Computed values

Compound; Symmetry; Functional; Remark; Formation enthalpy [eV atom⁻¹]
K2CdSnS4; I-42m; DFT (r2SCAN); -; -1.1
cubic double perovskite Ba2BiTaO6; -; BLYP; doubtful: it includes the strain energy of another functional's geometry; -2.7